First-principles data

* InGaS₂Se in #8: DD-RSH-CAM computed band gap E_g 1.80 eV
* Cu3Se2 in R32, on the lattice of Pd3Se2: DFT-r2SCAN (remark: doubtful) bulk resistivity at room temperature 242.7 micro-ohm cm
* perovskite strontium ferrate(IV), +1.5% uniaxial strain along [001]: DFT-PBEsol mean density of states in a window of roughly ±0.2 eV centred on E_F 0.222 states/eV per atom, spin polarisation of the electronic states near the Fermi level -29.62 %, maximum spin magnetic moment on a single atom 2.723 Bohr magnetons, energy difference ΔE with respect to the unstrained lattice 1.793 meV atom⁻¹, uniaxial stress (+ tensile, − compressive) 3.468 GPa [lab value: unstrained SrFeO3 (perovskite, Pm-3m): ordered moment 2.7 μB (for Fe, 77 K, helical spin structure)]
* RuRh₃Al₄ in #123: DFT-HSE06 elastic stiffness coefficient c33 415.9 GPa, elastic stiffness coefficient c44 120.5 GPa, isotropic Poisson ratio (VRH) 0.253, longitudinal sound velocity v_l (polycrystalline) 6.910 km s⁻¹, transverse wave speed c_T in a polycrystalline solid 3.974 km s⁻¹, Debye temperature from elastic wave velocities 557.6 K